DFT results

Task: estimate the r2SCAN ΔSCF result for a pair made of a vacancy on the O sublattice and a F dopant on an O site in monoclinic O2Zr (charge -1, on the O site with 4 Zr at 2.15 to 2.27 Å and the O site with 3 Zr at 2.05 to 2.16 Å, atom: O with 3 Zr at 2.05 to 2.15 Å, 3.6 Å from the defect) (remark: such values missed their lab check).
Answer: O 1s core-level shift relative to the same site in the perfect crystal -0.45 eV, O 1s core-level binding energy shift relative to the average over O sites in the perfect crystal -0.68 eV, initial-state component of the oxygen 1s XPS chemical shift, referenced to the same crystallographic site in the defect-free host -0.34 eV and core-hole screening component of the oxygen 1s XPS chemical shift vs. the same crystallographic site in the defect-free crystal -0.11 eV

Task: estimate the LDA result for the antipolar Pbca phase of Hf0.5Zr0.5O2 with La substituted on 6.25% of the cation sites and 1.56% of the O sites vacant for charge compensation (clamped to the polar phase's (001) plane at -2% biaxial strain, in its own lowest orientation, one quasi-random Hf15Zr15La2O63 cell) (remark: not checked against measurements).
Answer: shortest axis of the pseudocubic unit cell 4.922 angstrom, pseudocubic lattice parameter b_pc, with a_pc ≤ b_pc ≤ c_pc 5.121 angstrom and largest of the three pseudocubic cell lengths 5.231 angstrom

Q: What does HSE06 on r2SCAN geometries give for an O atom (bonded to 3 Ga; 3.26 Å from the defect) at interstitial H (charge +1; as a hydroxyl; nearest metals Zn at 2.5 Å, Zn at 2.5 Å, Zn at 2.7 Å, Zn at 2.9 Å and Zn at 3.2 Å) in amorphous ternary oxide containing gallium and zinc in a mole ratio of 1 to 2 (remark: such values missed their lab check; a learned potential made the glass; includes a lasting rearrangement of the glass)?
A: The C_Q (e²qQ/h) of ¹⁷O is 5.34 MHz.

Q: What does LAK + Landauer transport give for the hcp Ru(0001) / 7.3 C atoms per nm² / CsCl-type NiAl(110) junction (listed from the bottom up, matched at 13:7 surface cells, strained by up to 1.1%, close-packed rows parallel) (remark: the same calculation in r2SCAN missed its lab check on sharp joins of pure metals; an idealized interface; a lower structure may exist)?
A: The AR is 0.961 fΩ m², the mean electron reflection probability for incidence from the lower Ru is 66.2 %, the average reflection probability of electrons arriving from the overlying NiAl is 44.0 % and the area-normalized Landauer conductance is 0.5734 ×10¹⁵ S/m².

Task: estimate the ωB97X-D3(BJ) result for gaseous Ta(OEt)⁺ (quartet, cation of: ethoxotantalum) (remark: a ground state's spin is unsure).
Answer: Ta Hirshfeld charge 0.88 e, Hirshfeld fragment charge of the ethoxido ligand 0.12 e, Hirshfeld spin population on the Ta atom 3.00 and sum of Hirshfeld atomic spin populations over the ethoxide ligand 0.00

Task: estimate the rev-vdW-DF2//r2SCAN+rVV10 result for the reaction [C5HF6O2]* + HfCl4 → Cl* + [C5HF6O2]HfCl3* at a full inhibitor layer of hexafluoroacetylacetone (enol) (bound by Hhfac → C5HO2F6* + ½ H2; 2.7 per nm²) on bare (111) face of copper (1.48 nm² cell) (remark: not checked against measurements; a higher saddle may lie on the way; the top may be a constrained point on the way into the layer).
Answer: apparent activation energy relative to the separated reactants 0.35 eV

Task: estimate the r2SCAN result for diffusion of interstitial As in monoclinic HfO2 (path: the lowest for long-range travel within one plane, charge -1) (remark: not checked against measurements).
Answer: migration energy 1.78 eV, migration volume ΔV_m = ∂E_m/∂P 17.4 Å3, slope of migration energy vs. tensile biaxial strain in the (001) plane -48 meV/% and strain coefficient of the migration energy under uniaxial tension along [100] -123 meV/%

Q: What does r2SCAN with half a core hole give for an O atom (neighbours Zn at 1.97 Å (which has 5 O), Zn at 1.98 Å (4 O), Zn at 2.02 Å (5 O), In at 2.21 Å (6 O)) in amorphous ternary oxide containing indium and zinc in a mole ratio of 1 to 3 (defect-free, quenched sample 1, 1 eV broadening, energy scale calibrated to ZnO's measured peak) (remark: such values missed their lab check; a learned potential made the glass)?
A: The O K-edge absorption threshold (taken at a cross-section of 0.25 Mb) is 531.72 eV, the absorption-weighted mean photon energy ⟨E⟩ at the O K edge from 528 to 548 eV is 538.75 eV, the O K-edge XAS peak position (1st of 4 peaks) is 533.7 eV, the O K-edge XAS peak position (peak 2 of 4) is 535.8 eV, the O K-edge XAS peak energy E_peak (3rd of 4) is 537.4 eV and the location of the 4th of 4 maxima in the O K-edge absorption cross-section is 539.9 eV.

Task: estimate the r2SCAN result for a vacancy on the Si sublattice in α-quartz O2Si (net spin 0 μB at charge -2 and 1 μB at charge -3) (remark: an unsure charge correction; this method missed its lab check).
Answer: ε(2-/3-) − E_v 4.21 eV and E_c − ε(2-/3-) 2.39 eV

Q: What does r2SCAN give for interstitial F in a non-crystalline In-Ga-Zn mixed oxide (In:Ga:Zn = 10:1:1 by moles of metal) (charge -1, as a fluoride ion, with F bonded to In at 2.24 Å, Zn at 2.42 Å, In at 2.50 Å, In at 2.64 Å) (remark: a learned potential made the glass)?
A: The harmonic frequency of the defect's highest localized mode with the host clamped is 284 cm-1 and the Bader charge on that F atom is -0.82 e.

Q: What does r2SCAN+rVV10 give for Hf-substituted perovskite CaTiO3 (7 Hf on Ti sites per 8 formula units) (one quasi-random cell, stress-free, space group P-1, pseudocubic axes a ≤ b ≤ c) (remark: this method missed its lab check)?
A: The soft-mode frequency (E ∥ a) is 92 cm-1, the wavenumber of the soft transverse optical phonon polarised along b is 246 cm-1, the wavenumber of the soft transverse optical phonon polarised along c is 195 cm-1, the a-axis soft-mode contribution normalized to the a-axis ionic dielectric constant is 0.17, the fraction of the b-axis ionic permittivity due to the soft mode is 0.09 and the fraction of the c-axis ionic permittivity due to the soft mode is 0.14.

Q: What does ωB97M-V/SMD//B3LYP-D4 give for the fourth transition state in the aqueous cleavage of the Si-N bond of Si(NH2)F2-NHSiH3 (a cluster model of silicon nitride) by F⁻ (3 further explicit waters, etchant at 1 mol/L, associative path; at this point: Si-F forms)?
A: The Si–N(leaving group) Wiberg bond index is 0.69, the IAO net charge q(Si) of the central atom is 1.89 e, the net atomic charge of the leaving N from IAO population analysis is -1.21 e and the bond order (Wiberg) of the nascent Si–F bond is 0.15.

Q: What does r2SCAN+rVV10 give for SiH3Cl adsorbed on bare Co(0001) (coverage 1.19 per nm², reacted: split into SiH2Cl (on Co) and H (on Co), 1 Si-H bond opened)?
A: The nonlocal dispersion contribution to the adsorption energy is -0.35 eV.

Q: What does r2SCAN-D4//ωB97X-D3(BJ) give for the gas-phase dissociative ionization e⁻ + SiOI2 → SiOI⁺ + I + 2 e⁻ (remark: not checked against measurements)?
A: The 0 K thermochemical threshold energy is 11.46 eV.

Q: What does B3LYP-D4/C-PCM give for the first transition state in the aqueous oxidation of the Si-Si bond of SiHF-Si on an edge of a ten-atom cage cut from silicon and capped with H, as on a (100) face (a cluster model of silicon) by peracetic acid (3 further explicit waters, etchant at 1 mol/L, multistep oxidation; at this point: Si-O forms and H transfer)?
A: The d(Si–Si) for the bond to the leaving group is 2.356 angstrom, the imaginary frequency magnitude is 446 cm-1, the d(Si–O) of the forming bond is 2.243 angstrom and the attack angle relative to the bond to the leaving group is 82 deg.

Q: What does r2SCAN give for an O atom (bonded to 2 In and 1 Ga at 1.84 to 2.20 Å) in a-InGaZnO4 cooled at a rate of 270 × 10¹² K/s (defect-free, quenched sample 2) (remark: such values missed their lab check; a learned potential made the glass)?
A: The C_Q (e²qQ/h) of ¹⁷O is 5.33 MHz and the EFG asymmetry parameter η is 0.41.

Task: estimate the transition-state theory on r2SCAN+rVV10 result for bis(ethylcyclopentadienyl)ruthenium adsorbed on a full inhibitor layer of trichloro(propyl)silane (bound by Si(nPr)Cl3 → SiC3H7Cl2* + Cl*; 1.7 per nm²) on clean TiN(100) (1.78 nm² cell) (remark: not checked against measurements; with estimated vibrations).
Answer: E_a(molecular desorption, 250 °C) in the Arrhenius rate law 0.77 eV, log10(ν_des / s⁻¹) for desorption of the intact molecule at 250 °C 18.2, log10 k_des (k_des in s⁻¹) for desorption of the intact molecule at 150 °C 9.0, log10 k_des (k_des in s⁻¹) for desorption of the intact molecule at 250 °C 10.8 and log10 k_des (k_des in s⁻¹) for desorption of the intact molecule at 350 °C 12.0

Q: What does r2SCAN ΔSCF give for an O atom (bonded to 1 Ti at 1.91 Å and 2 Zr at 2.07 to 2.14 Å; bonded to the added Ti; 4.3 Å into the monoclinic ZrO2(010) from the electrode's outer plane) at Ti on Zr's site (3.0 Å into the monoclinic ZrO2(010) from the electrode's outer plane) in a stack of TiN(001)/m-ZrO2(010)/TiN(001) stack with 5.5 extra O atoms per nm² (remark: atoms' shifts narrowly missed their lab check; one small model of the interface)?
A: The O 1s binding energy shift with respect to the same atom without the defect is 0.10 eV.

Q: What does ωB97X-D3(BJ) give for gaseous InHF2⁻ (doublet, anion of: difluorohydridoindium)?
A: The In Hirshfeld charge is 0.15 e, the H Hirshfeld charge is -0.20 e, the Hirshfeld atomic charge of each F is -0.47 e, the Hirshfeld spin population on the In atom is 0.76, the Hirshfeld spin population on the H atom is 0.14 and the integrated spin density on each F atom (Hirshfeld partitioning) is 0.05.

Q: What does rev-vdW-DF2 give for the CH3C(CH2)(O)C(CH)CH2 + O → CH3C(CH)(O)C(CH)CH2 + OH reaction with all species adsorbed on Ru(10-11)?
A: The C–H distance in the transition state, breaking bond is 1.42 angstrom, the H–O distance in the transition state, forming bond is 1.34 angstrom, the magnitude of the imaginary frequency at the transition state in the rigid-slab approximation is 1580 cm-1, the Bader charge on the adsorbate in the transition state (net) is -1.80 e and the ZPVE correction to the forward barrier height is -0.13 eV.

Task: estimate the RPBE//rev-vdW-DF2 result for HCOOH* dissociation to CHOH* + O* at the (111) surface of rhodium.
Answer: forward activation barrier from the adsorbed reactant 1.30 eV and energy of the activated complex relative to the reactant in the gas phase 1.21 eV

Task: estimate the PBEsol ΔSCF on HSE06 geometries result for a Si atom (bonded to 1 H at 1.49 Å and 3 Si at 2.31 to 2.35 Å; 0.9 Å into the Si from the interface) in a stack of (001)Si/SiO2 structure at 1.5% equibiaxial compressive strain (remark: atoms' shifts narrowly missed their lab check; one small model of the interface; the frozen core made Si's shifts 12% too large in test molecules).
Answer: Si 2p chemical shift from the average binding energy in the bulk-like region of the elemental Si 0.00 eV, ΔE_B(Si 2p, initial state) relative to the Si interior mean -0.30 eV and final-state (relaxation) component of the Si 2p chemical shift referenced to the mean peak position inside the silicon 0.30 eV

Q: What does r2SCAN-D4/SMD//B3LYP-D4 give for the aqueous cleavage of the Si-H bond of Si(OH)-H on an edge of a ten-atom cage cut from silicon and capped with H, as on a (100) face (a cluster model of silicon) by HF (3 further explicit waters, etchant at 1 mol/L, associative path) (remark: this method missed its lab check)?
A: The complexation free energy at 25 °C (reactant complex minus separated reactants) is 12.7 kJ mol⁻¹, the first transition-state Gibbs energy referenced to infinitely separated reactants (silicon–fluorine bond formation and 2 hydrogen transfers, 25 °C) is 46.1 kJ mol⁻¹, the ΔG(separated reactants → intermediate adduct) at 25 °C is 45.9 kJ mol⁻¹, the G_rel of the second TS (Si–H bond rupture with H transfer, 25 °C, zero at the isolated reactants) is 49.9 kJ mol⁻¹ and the free energy of the product complex with respect to the isolated reactants at 25 °C is -72.7 kJ mol⁻¹.

Q: What does RPBE//rev-vdW-DF2 give for P_ad on the Si-terminated (112) facet of tetragonal WSi2 (remark: the same calculation in rev-vdW-DF2 missed its lab check; the surface itself rearranges)?
A: The formation energy ΔE_f with respect to gaseous PH3 and H2 is -0.80 eV.